Na4MgGe2Se6 (space group C2, No. 5) by r2SCAN => RMS atomic displacement (Na, a axis, 298 K) 0.157 angstrom, root-mean-square displacement of sodium atoms along b at 298 K 0.162 angstrom, 298 K rms displacement ⟨u_c²⟩^(1/2) of sodium atoms 0.158 angstrom, RMS atomic displacement (Mg, a axis, 298 K) 0.123 angstrom, root-mean-square displacement of magnesium atoms along b at 298 K 0.121 angstrom, 298 K rms displacement ⟨u_c²⟩^(1/2) of magnesium atoms 0.135 angstrom
Cu2In2Te3S (space group C2, No. 5), valence-band holes by HSE06 with spin–orbit coupling => S (600 K, doping 1e+18 cm⁻³) 544 uV/K, S (600 K, doping 1e+19 cm⁻³) 351 uV/K, S (600 K, doping 1e+20 cm⁻³) 184 uV/K, S (600 K, doping 1e+21 cm⁻³) 74 uV/K
La2Ta2O7F2 (space group C2/m, No. 12) by r2SCAN => total (electronic + ionic) dielectric constant 27.5
Mg2NiTa2O8 (space group C2/c) by r2SCAN+U and HSE06 => ωLO,max 861 cm⁻¹
double perovskite Ba2DySbO6 by r2SCAN => pressure shift rate of the highest-frequency vibrational mode 8.0 cm-1/GPa, mode Grüneisen parameter γ(ω_max) 1.54, lowest mode Grüneisen constant from 50 cm-1 upwards 0.37, bulk modulus B 147 GPa
InPSe3S (space group P1, No. 1) by r2SCAN and r2SCAN+rVV10 (remark: signs depend on the cell's orientation) => r52 6.04 pm/V, r41 5.83 pm/V, r51 -5.27 pm/V, r63 5.05 pm/V, r13 -4.90 pm/V, r23 4.63 pm/V
LiHo3Ge2O8F2 (space group C2/c) by r2SCAN => maximum phonon frequency 827 cm⁻¹, highest LO phonon frequency at Γ 827 cm⁻¹, arithmetic mean of the phonon frequencies 348 cm⁻¹, TD derived from the average phonon frequency 667 K, maximum phonon gap width Δω_max 95 cm⁻¹, vibrational energy at 0 K 64.7 meV atom⁻¹
SnNb2O6 (space group C2/c), electrons by HSE06 with spin–orbit coupling => S (300 K, doping 1e+18 cm⁻³) -683 uV/K, S (300 K, doping 1e+19 cm⁻³) -485 uV/K, S (300 K, doping 1e+20 cm⁻³) -290 uV/K, S (300 K, doping 1e+21 cm⁻³) -112 uV/K
Al2CS (space group P-4m2, No. 115), at 600 K by r2SCAN => a-axis lattice thermal conductivity of a single 100 nm grain 27 W m⁻¹ K⁻¹, lattice thermal conductivity along the b axis within a single 100 nm grain 27 W m⁻¹ K⁻¹, lattice thermal conductivity along the c axis within a single 100 nm grain 17 W m⁻¹ K⁻¹
Ba2CdUO6 (space group Fm-3m, No. 225), valence-band holes by r2SCAN with spin–orbit coupling => maximum S²σ/τ at 300 K 19 ×10¹⁰ W/(m K² s), maximum S²σ/τ at 600 K 44 ×10¹⁰ W/(m K² s), maximum S²σ/τ at 900 K 56 ×10¹⁰ W/(m K² s)
BaAuSn3 (space group I4mm, No. 107) by r2SCAN => phonon energy ħω below which 50% of the resistivity ρ(77 K) arises 7.8 meV
CaWF6 (space group R-3, No. 148) by HSE06 => high-frequency dielectric constant ε∞ 2.06, RI 1.43, Δn 0.014, R (below Eg) 0.032, electronic part of the polarisability (αel) 8.23 Å³ per formula unit
Ag2InAlO4 (space group P-3m1), electrons by HSE06 with spin–orbit coupling => S (600 K, doping 1e+18 cm⁻³) -468 uV/K, S (600 K, doping 1e+19 cm⁻³) -273 uV/K, S (600 K, doping 1e+20 cm⁻³) -106 uV/K
silver tetracyanoborate (space group P-43m, No. 215) by r2SCAN => Fröhlich α (electrons) 4.60, polaron binding energy E_pol (electron) 78 meV, m*_pol (electron) 8.9 m_0, hole Fröhlich coupling constant 6.77, mean energy of the longitudinal polar phonons 16 meV
ordered SrSe0.5S0.5 (space group R-3m, No. 166), conduction electrons by HSE06 with spin–orbit coupling => S (900 K, doping 1e+18 cm⁻³) -633 uV/K, S (900 K, doping 1e+19 cm⁻³) -435 uV/K, S (900 K, doping 1e+20 cm⁻³) -242 uV/K, S (900 K, doping 1e+21 cm⁻³) -87 uV/K
ZrCuSiAs-type LaMnAsO (space group P4/nmm), at 300 K by r2SCAN => frequency below which phonons contribute 50% of κL 63 cm⁻¹, frequency below which phonons contribute 90% of κL 192 cm⁻¹